| Compound | Symmetry | Case | expt. | Theory | Remark | Result |
|---|---|---|---|---|---|---|
| In1 S3 Sn1 | C2/m | - | - | HSE06+D3(BJ) | - | theoretical smallest direct gap 1.711 eV |
| Au1 Ir1 Ti4 | P4/mmm | - | - | SevenNet-0 (machine-learned potential) | - | elastic constant C44 41.45 GPa; Poisson's ratio (Hill average) 0.400; longitudinal speed of sound in a polycrystal 4.550 km/s; transverse speed of sound in a polycrystal 1.858 km/s; elastic Debye temperature 247.2 K |
| HfTiV2Pd12 | I4/mmm | - | - | DFT-PBEsol | doubtful: the average over energy may be far from the value at the Fermi level itself, and can even change the other way | spin polarisation near the Fermi level 70.75 % |
| C1 Ce2 N2 O2 | P-3m1 | - | - | DFT-PBEsol | - | volume 15.3 Å³/atom |
| enargite-type Cu₃PSe₄ | - | - | - | DFT (LDA) | doubtful: it includes the strain energy of another functional's geometry | formation energy -0.13 eV/atom |
| Ga3 Ti2 Zn1 | Cmmm | under uniaxial strain of -0.5% in the [100] direction | - | hybrid DFT (HSE06) | - | theoretical band gap 0.00 eV |
| Ta5 W3 | Im-3m | - | - | r2SCAN+D3(BJ)+SOC | - | theoretical band gap 0.00 eV |
| Na3 P1 Te4 | Pmn2₁ | - | - | PET-OMat-S (machine-learned potential) | without LO-TO splitting | highest zone-center phonon frequency 329 cm-1 |
| Cl4 Cs2 F2 Mn1 | I4/mmm | - | - | WC | - | largest spin moment on one atom 2.748 μB; magnetocrystalline anisotropy (positive for an easy axis) -0.011 meV/atom; magnetocrystalline anisotropy per volume (positive for an easy axis) -0.068 MJ/m³; orbital moment of the most magnetic element 0.007 μB |
| Hf4 S1 Se9 Ti1 | P3m1 | - | - | r2SCAN+rVV10 | - | formation energy -1.51 eV/atom |
| Ge4 S1 Se1 Sn4 Te6 | Pm | -2% (001) biaxial strain | - | hybrid DFT (HSE06) | - | theoretical band gap 0.26 eV |
| Ba1 Pd2 | P6/mmm | - | - | DFT (r2SCAN) | without LO-TO splitting | highest zone-center phonon frequency 203 cm-1 |
| Fe1 Ga1 O3 | P6₃/mmc | - | Fe1 Ga1 O3 (Pc2_1n, Pna21): ordered moment = 3.9 μB (for Fe, Fe1 site) | SCAN+rVV10 | - | largest spin moment on one atom 4.178 μB |
| Al6N5As | R3 | - | - | rSCAN | doubtful: it includes the strain energy of another functional's geometry | formation energy -1.23 eV/atom |
| Cu2 S1 Te1 | I-42d | - | - | DFT-PBEsol | - | elastic constant C33 90.78 GPa; elastic constant C44 15.23 GPa; Poisson's ratio (Hill average) 0.447; longitudinal speed of sound in a polycrystal 3.962 km/s; transverse speed of sound in a polycrystal 1.224 km/s; elastic Debye temperature 152.4 K |
| Cl1 Gd1 O1 | P4/nmm | under uniaxial strain of -1.5% in the [001] direction | - | DFT-PBEsol | - | volume 16.8 Å³/atom |